We ran r2SCAN+rVV10 on Te₄YZr (#10) and found that its elastic tensor component C46 is -3.5 GPa.